Calculated properties

crystal	space group	case	theory	result
C3Si2	Imm2	-	GFN1-xTB (tight binding)	V/N 10.1 Å³/atom
tetragonal CGe₂Si₅	#121	+0.75% [110]/[001] shear strain	DFT-LDA	energy relative to the unstrained structure 0.286 meV per atom; shear stress τ 0.716 GPa